Calculated properties

r2SCAN+rVV10 run on Na2S(111) covered by Zn(0001) (remark: this method failed a lab check: work of separation) finished: work of separation = 0.452 J/m²
r2SCAN+rVV10 run on BAs(111)B covered by In(101) finished: shortest distance across = 2.29 Å, interface dipole = -1.14 eV
r2SCAN+rVV10 run on Im-3m W(110) on R-3m B6P(10-11), fit 2 finished: shortest distance across = 2.31 Å, interface dipole = -0.518 eV
r2SCAN+rVV10 run on Rb2PtCl6(111) covered by NbSi2(0001) (remark: this method failed a lab check: work of separation) finished: work of separation = 0.942 J/m²
r2SCAN+rVV10 run on Pnma SrGd2O4(001) on Fm-3m CaO(100) finished: work of separation = 1.23 J/m², shortest distance across = 2.36 Å, interface dipole = 0.854 eV
r2SCAN+rVV10 run on TaRuSb(110) covered by Zn2SnO4(100) [spinel (110)] finished: work of separation = 2.73 J/m², shortest distance across = 1.86 Å, interface dipole = 0.824 eV
r2SCAN+rVV10 with HSE06 band edges run on Ag(110) on top of CdSiAs2(101) (remark: this method failed a lab check: a barrier's change between two metals on one substrate) finished: electron barrier = 0.982 eV, hole barrier = 0.472 eV
r2SCAN meta-GGA run on VFeSb (space group F-43m), (100) surface finished: work function = 3.59 eV
r2SCAN+rVV10 run on Cu2CdSiTe4(001) covered by V2AlC(0001) finished: shortest distance across = 2.53 Å, interface dipole = 0.252 eV
HSE06 with spin–orbit coupling run on Ge/Si0.1875Ge0.8125 on Si0.3125Ge0.6875(001) finished: electron barrier from the first layer into the second = 0.00885 eV, hole barrier from the first layer into the second = 0.194 eV, calculated first layer's gap = 0.699 eV, calculated second layer's gap = 0.903 eV
r2SCAN+rVV10 with HSE06 band edges run on SrNb2O6(011) grown on Ge(100), fit 2 finished: valence offset (film less substrate) = -3.35 eV, conduction offset (film less substrate) = 0.489 eV
r2SCAN+rVV10 with HSE06 band edges run on KCl(001) with a Ni(111) overlayer finished: electron barrier = 2.69 eV
r2SCAN+rVV10 run on ZrSi2(010) covered by Fe4N(100) finished: work of separation = 5.45 J/m², shortest distance across = 2.42 Å, contact potential = -0.793 eV
r2SCAN+rVV10 run on Ta(110) covered by Pd7Se4(110) finished: work of separation = 4.20 J/m², shortest distance across = 2.50 Å, contact potential = 0.211 eV
r2SCAN+rVV10 with HSE06 band edges run on ZrSe2 on PtTeSe (remark: this method failed a lab check: barrier for holes) finished: hole barrier from the lower sheet into the upper = 0.297 eV
r2SCAN+rVV10 run on YPO4(100) covered by TaP(101) (remark: this method failed a lab check: work of separation) finished: work of separation = 1.36 J/m²
r2SCAN+rVV10 run on HfC(001) with a Cu(111) overlayer finished: work of separation = 2.44 J/m², work of adhesion (at most twice the metal's surface energy) = 2.44 J/m², contact angle = 71.6 degrees, spacing = 2.15 Å
r2SCAN+rVV10 run on CdSnAs2(110) covered by BeS(110) finished: work of separation = 0.297 J/m², shortest distance across = 2.27 Å, interface dipole = 0.0683 eV
r2SCAN+rVV10 run on baddeleyite-type HfO2(−111) with a Hf(0001) overlayer (remark: this method failed a lab check: a work of adhesion's change between two substrates) finished: work of separation = 2.38 J/m², work of adhesion (at most twice the metal's surface energy) = 2.38 J/m², contact angle = 84.3 degrees
r2SCAN+rVV10 with HSE06 band edges run on LiZn(110) on top of La2Zr2O7(110) (remark: this method failed a lab check: a barrier's change between two metals on one substrate) finished: electron barrier = 1.55 eV, hole barrier = 4.00 eV
r2SCAN+rVV10 run on Bi2Se3(0001) covered by Co2MnGe(111) (remark: this method failed a lab check: work of separation) finished: work of separation = 1.75 J/m²
r2SCAN+rVV10 run on baddeleyite-type HfO2(111) with an In(101) overlayer finished: spacing = 2.22 Å
r2SCAN+rVV10 run on RbTmO2(10-14) covered by TiN(100), fit 2 (remark: this method failed a lab check: work of separation) finished: work of separation = 0.856 J/m²
r2SCAN meta-GGA run on interface between Pt2Ge and GaSb(100) finished: interface energy = -0.101 J/m²